DFT results

crystal; symmetry; system; method; remark; net magnetic moment μ [μ_B/atom]; experiment
VOClBr; Imm2; -; PBE+D3(BJ); -; 0.25; -
colquiriite-type LiCaNiF6; -; -; r2SCAN; -; 0.33; -
ordered W0.5Mo0.5O2; P-421m, tetragonal; on the lattice of WHfO4; rVV10+U; -; 0.33; -
TiNb3Ni12; Pmm2, orthorhombic; -; PBE; -; 0.00; -
zinc chromite; Fd-3m, cubic; +1.2% biaxial strain in the (001) plane; r2SCANh; not the ground state; 0.86; -
ordered Rb0.5K0.5HoS2; C2/m, monoclinic; -; PBE; -; 1.00; -
KLaRu2O6; P4/mmm, tetragonal; -; PBEsol; -; 0.09; -
Mo3CrN4; C2/m, monoclinic; +1% uniaxial strain along [0001]; PBEsol; -; 0.00; -
Mn3Ge; Pm-3m, cubic; on the lattice of Ni3Ge; revPBE; -; 1.29; unstrained Mn3Ge (D0_22, I4/mmm): saturation moment per atom = 0.23 μB (298 K, composition Mn3.4Ge)
ordered MnGa0.5Al0.5Sn; P4mm, tetragonal; spins alternating (110) planes; PBE; -; 0.00; -
GaVS2Se2; Pm, monoclinic; -; r2SCAN+rVV10; -; 0.10; -
hexagonal close-packed nickel; -; -; PBEsol; -; 0.64; Ni (Fm-3m): saturation moment per atom = 0.606 μB (extrapolated to 0 K)
Ru3HgC; Pm-3m, cubic; -1% uniaxial strain along [110]; PBEsol; doubtful; 0.00; -
spinel MnTi2O4; -; -; MS2; -; 0.43; -
Zr3Mn3Sn2; P-6m2, hexagonal; -; AM05; -; 1.17; -
LiFeI4; -; sheet; PBE; -; 0.00; -
Zr3Nb2Cr3N8; Pm; on the lattice of Ti3Nb2Cr3N8; HSE06; -; 0.43; -
Cd2CrGe2; Imm2; on the lattice of Hg2CrGe2; BLYP; -; 0.80; -
Mn2PI; R-3m, rhombohedral; -; PBEsol; not the ground state; 1.33; -
Sn2FeTaO6; P4/mmm; -; PBE; not the ground state; 0.40; -
HfCoVSi2; I-4m2, tetragonal; -; LDA; -; 0.31; -
WVS4; P-6m2; -; PBEsol; -; 0.08; -
Fe2Co4PbSi; R-3m, rhombohedral; +1% biaxial strain in the (0001) plane, other dimensions held; RPBE; -; 1.25; -
GdPtHgMg; F-43m; -; r2SCAN; -; 1.82; -